{"compound": "CuInS₂", "space_group": "R3m", "method": "GGA-PBEsol", "remark": "doubtful: it includes the strain energy of another functional's geometry", "ΔE (vs. I4̄2d phase) [meV/atom]": 59.52}
{"compound": "CuInSe2", "space_group": "P-4m2", "method": "GGA-PBEsol", "ΔE (vs. I4̄2d phase) [meV/atom]": 2.50}
{"compound": "alpha-cristobalite SiO₂", "space_group": "P4₁2₁2", "method": "GGA-PBE", "ΔE (vs. I4̄2d phase) [meV/atom]": 2.66}
{"compound": "ZnGeAs₂", "space_group": "P4̄m2", "method": "GGA-PBE", "ΔE (vs. I4̄2d phase) [meV/atom]": 25.46}
{"compound": "AgAlS₂", "space_group": "R3m", "method": "GGA-PBEsol", "ΔE (vs. I4̄2d phase) [meV/atom]": 45.78}